First-principles data

lone Al ad-atom on Os(0001) / r²SCAN+rVV10 / nearest-neighbor Os distance at the saddle point of the minimum-barrier hop: 2.43 Å / height above the topmost atom of the clean surface at the saddle point of the lowest-barrier hop: 1.94 Å / atoms-in-molecules (AIM) charge at the saddle point of the minimum-barrier hop: 1.25 e / size of the adatom's Hirshfeld spin moment at the activated state of the easiest hop: 0.00 Bohr magnetons